compound & space group & system & measured & theory & remark & calculated E$_{g}$ [eV] \\
\hline
LiCl & P63mc & - & LiCl (NaCl structure, Fm-3m): band gap 9.4 eV & DFT-PBE & - & 6.1 \\
H$_{4}$MgO$_{2}$BrCl & Cm & cell parameters taken from H$_{4}$MnO$_{2}$BrCl & - & MS2 & - & 4.9 \\
titanium orthosilicate & P$\bar{3}$m1 & - & - & SCAN & - & 3.7 \\
orthorhombic zinc silicon nitride & - & biaxial ε$_{∥}$ = +2%, (010) plane & - & DFT-PBE & - & 3.0 \\
Co9Ag2Cu & Pm & +4.5% shear strain between [100] and [010] & - & DFT-PBEsol & - & 0.0 \\
CaRuO$_{2}$Se & P4/mmm & under 10 GPa pressure & - & DFT (LDA) & - & 0.0 \\
CuAu-ordered Ga2SbAs & P-4m2 & +2.25% biaxial strain in the (100) plane, other dimensions held & unstrained GaAs0.5Sb0.5 (alloy, F-43m): band gap 0.81 eV & PW91 & - & 0.0 \\
AlB$_{2}$N$_{2}$P & Imm2 & biaxial ε$_{∥}$ = -2.4%, (001) plane & - & PBE+D3(BJ) & - & 0.0 \\
WMoS2Te2 & P3m1 & - & - & GW (G0W0@PBE) & - & 0.8 \\
ordered Hf$_{0.5}$Ti$_{0.5}$O$_{2}$ & Pc & - & Hf0.5Ti0.5O2 (orthorhombic, Pbcn): optical gap 3.42 eV (film, as deposited, indirect allowed transition, XPS Hf:Ti 0.48:0.52, optical absorption) & DFT-r2SCAN & - & 3.5 \\
CdPb3STe3 & Pmm2 & - & - & HSE03 & - & 0.8 \\
TiVS$_{4}$ & - & freestanding sheet, cell parameters taken from HfVS$_{4}$ & - & DFT-PBEsol & - & 0.0 \\
FeCu3 & P4/mmm & +2.4% biaxial strain in the (001) plane & - & DFT-PBE & - & 0.0 \\
ordered Ta$_{0.75}$Nb$_{0.25}$Al & I4/mmm & cell parameters taken from Ta$_{3}$NbRu$_{4}$ & - & DFT-PBE & - & 0.0 \\
tetragonal Ba2CoMoO6 & P4/mmm & - & - & PW91 & - & 0.0 \\
ordered Ga$_{0.5}$Al$_{0.5}$Sb & R3m & -4.5% uniaxial strain parallel to [11$\bar{2}$0] & - & DFT-PBEsol & doubtful: the gap is so narrow that the bands may be crossed or inverted & 0.1 \\